Calculated properties

When Cd on Ga's site next to O on P's site in zinc-blende GaP [F-43m] (charge -1, spin 1/2, about C3v symmetry, nucleus: P with 4 Ga at 2.36 to 2.38 Å, 6.08 Å from the atom with the most spin, mean of 6 alike) is calculated with PBEsol on HSE06 geometries (remark: this charge is never the stable one; probably depends on the cell's size), the net spin within the atom's Voronoi cell is 0.010 electrons. When a nearest-neighbor As_{Si}–F_{C} pair in 4H-SiC [No. 186] (4H polytype, charge +1, spin 1/2, on the hexagonal site of Si and the quasi-cubic site of C, about C1 symmetry, nucleus: Si with 3 C at 1.86 to 1.88 Å, with the most spin) is calculated with DD-PBE0 on HSE06 geometries (remark: the isotropic part lacks core polarization), the isotropic ²⁹Si hyperfine parameter A_iso is -376 MHz and the A_dip(²⁹Si) (A∥ = A_iso + 2A_dip) is -57.7 MHz. We ran DFT (LDA) on polar orthorhombic (Pca21) ZrO2 with Y on 6.25% of the cation sites and W on 3.12% of the cation sites (stress-free, one quasi-random Zr29Y2WO64 cell, single domain, axis 1 the long one and 3 along the polarization as counted from fluorite) (remark: not checked against measurements) and found that its elastic stiffness C11 is 386 GPa, its elastic stiffness C22 is 382 GPa, its elastic stiffness C33 is 363 GPa, its elastic stiffness C23 is 130 GPa, its elastic stiffness C13 is 125 GPa and its elastic stiffness C12 is 160 GPa. When the band of the C-N stretch of N bonded to C and Mo (mixed with the Mo-N stretch of N bonded to C and Mo; the 3rd highest in wavenumber of 3 such; 2 modes per cell) at the reacting site after the step Si-H* + Mo(NtBu)2(NMe2)2 → Si-Mo(NtBu)2(NMe2)* + HNMe2 on 2×1-reconstructed (100) face of silicon with one hydrogen atom chemisorbed on every dimer atom (1.2 nm² cell) is calculated with DFT-PBEsol (remark: not checked against measurements; the product may have lower forms; rough, from few k-points), the absolute IR intensity A per cell (E ∥ surface, both directions summed) is 120 km/mol. When C on N's site next to C on N's site in Si2N2O [Cmc21] (in its lowest form at each charge) is calculated with DFT-r2SCAN (remark: the supercell may bias an open shell's anisotropy; not checked against measurements), the lowest principal elastic dipole moment at charge 0 (positive sign: defect expands the lattice) is 4.7 eV, the median of the three elastic dipole tensor eigenvalues for the defect with charge 0 (positive when the crystal tends to expand) is 6.6 eV and the largest eigenvalue of the defect force-dipole tensor at charge 0 (positive when the defect expands the lattice) is 12.1 eV. We ran PBEsol on r²SCAN geometries on interstitial Be in amorphous MoN (relaxed from the largest voids, mean over sites) (remark: not checked against measurements; a learned potential made the glass; an estimate, as the glass settled further at some sites) and found that its incorporation energy with respect to bulk Be is -0.73 eV. We ran DFT-r2SCAN on a nearest-neighbor H_{i}–H_{i} pair in alpha-quartz GeO2 (charge 0, C2 symmetry, local vibrational mode: the 4th highest of 5, mainly a rattling of the whole H2 molecule, in a phonon gap) (remark: may lie within the host's longitudinal optical band) and found that its fractional contribution to the mode's kinetic energy from the defect's other hydrogen atom is 0.45, its fraction of the mode's kinetic energy on one of the two H atoms of the defect is 0.44, its mode KE fraction on one nearby O is 0.02 and its angle of the mode eigenvector to the crystallographic c axis at the second of the defect's two hydrogen atoms is 87 deg. We ran DFT-HSE06 on Li on Ga's site next to S on N's site in wurtzite GaN [P63mc] (charge 0, spin 1/2, about Cs symmetry, nucleus: S with 3 Ga at 2.23 to 2.25 Å and 1 Li at 2.25 Å, part of the defect, 3.19 Å from the atom with the most spin) and found that its ³³S nuclear quadrupole coupling constant is 7.89 MHz, its quadrupolar asymmetry parameter η_Q is 0.24, its net spin within the atom's Voronoi cell is 0.029 electrons, its PAW-sphere s spin population of the atom is 0.003 electrons and its PAW-sphere p spin population of the atom is 0.021 electrons. When a bilayer of GaSe-type GaInS2 (S-Ga-In-S from the bottom) on ZrS2 in AbC BccB stacking (sites lettered from the bottom, anions in capitals, strained to a common lattice) is calculated with HSE06 on r²SCAN+rVV10 geometries (remark: not checked against measurements), the VBM energy at 0.21 of the way from Γ to K, with the vacuum level above the slab set to zero is -7.093 eV, the contribution of layer 1 from the bottom to the valence band maximum is 11 %, the contribution of layer 2 from the bottom to the valence band maximum is 89 %, the CBM energy at the M point referenced to the top-surface vacuum level is -5.514 eV, the layer-resolved CBM weight (layer 1, numbered bottom to top) is 99 % and the layer-resolved CBM weight (layer 2, numbered bottom to top) is 1 %. We ran transition-state theory on r²SCAN+rVV10 with PBEsol's prefactor on a single H adatom on V(110) (remark: this method missed its lab check on barriers; the slab's magnetism may be an artefact) and found that its surface-diffusion hop rate per path, lowest-barrier direction, 25 °C is 1.3e+09 s⁻¹, its surface-diffusion hop rate per path, lowest-barrier direction, 100 °C is 8.5e+09 s⁻¹, its surface-diffusion hop rate per path, lowest-barrier direction, 250 °C is 7.6e+10 s⁻¹ and its surface-diffusion hop rate per path, lowest-barrier direction, 400 °C is 2.6e+11 s⁻¹. We ran DFT-r2SCAN on palladium at the coincidence-lattice interface of rhodium (111) with the (0001) face of β-phase Si3N4 (one solute atom per 1.56 nm², matched at 25:3 surface cells, rotated by 30°, Si3N4 strained by 2% and 2%) (remark: this method missed its lab check; an idealized interface, with no sites tried inside the Si3N4; the host has moments that may be an artifact; the fracture surfaces are metastable; includes a transfer of charge that parted faces wouldn't have) and found that its Rice-Wang embrittlement energy per solute atom, signed negative for embrittlers and positive for cohesion enhancers, solute ending up on the Si3N4 fracture surface is 0.44 eV and its change in work of separation per unit area, solute on the Si3N4 fracture surface is 0.05 J/m². When the etch step (*Si)Ge(OH)3 + H2O(g) + H2O(g) → *SiH + Ge(OH)4(g) + H2O(g) (H2O breaking the last Ge-Si back bond, with a second H2O as the proton's relay; once the site has reacted with 2 H2O) on dimerized Si0.5Ge0.5(100)-(2×1) with all dimer atoms singly capped by hydrogen (at the Ge that starts bonded to O at 1.78, O at 1.79, O at 1.80 and Si at 2.40 Å, whose 2.40 Å bond breaks, 1.22 nm² cell) is calculated with r²SCAN+rVV10 (remark: not checked against measurements; one random arrangement of the alloy), the co-adsorption energy of the two reactant molecules (negative if bound) is -1.01 eV. When the reaction NiCp2* → Ni(Cp)* + (Cp)* on Ni/Si-terminated NiSi(111) precovered with 7.8 Ni per nm² (1.54 nm² cell) is calculated with harmonic transition-state theory on RPBE//rev-vdW-DF2 (remark: may be too fast, as any rise to the separated fragments isn't counted), the log10 of the reactive sticking coefficient at 300 °C is 0.0. We ran DFT-r2SCAN on an O atom (bonded to 2 In and 1 Ga; 3.57 Å from the defect) at interstitial H (charge +1; as a hydroxyl; nearest metals In at 2.5 Å, In at 2.6 Å, In at 2.6 Å, In at 2.7 Å and In at 3.2 Å) in amorphous In-Ga-Zn oxide (In:Ga:Zn = 10:1:1) (remark: such values missed their lab check; a learned potential made the glass) and found that its C_Q (e²qQ/h) of ¹⁷O is 3.73 MHz and its η_Q is 0.80. When the Si–N bond-breaking reaction between H3PO4 and SiF3-N(SiH3)2 (silicon nitride in the cluster approximation) under aqueous conditions (1 further explicit water, etchant at 1 mol/L, associative path) is calculated with ωB97M-V/C-PCM//B3LYP-D4 (remark: this method missed its lab check; the change with temperature is unreliable; ωB97M-V's Si-N barriers are far below those from measured etch rates), the common logarithm of the transition-state theory (TST) rate per bond per second in 1 molar etchant at 80 °C is 4.2 and the common logarithm of the transition-state theory (TST) rate per bond per second in 1 molar etchant at 160 °C is 3.8. We ran DFT-HSE06 on a nearest-neighbor Mg_{Ga}–Mg_{Ga} pair in monoclinic Ga2O3 (charge 0, spin 1, on the Ga site with 4 O at a mean 1.84 Å and the Ga site with 6 O at a mean 2.00 Å, about C1 symmetry, nucleus: O with 3 Ga at 1.87 to 2.02 Å, 3.96 Å from the atom with the most spin) and found that its smallest-magnitude principal value of the ¹⁷O hyperfine tensor is -6.23 MHz, its principal component of A(¹⁷O) with the second-largest magnitude is -6.35 MHz, its largest-magnitude principal value of the ¹⁷O hyperfine tensor is -69.2 MHz and its core-polarization contribution to the ¹⁷O isotropic hyperfine coupling constant is 17.9 MHz.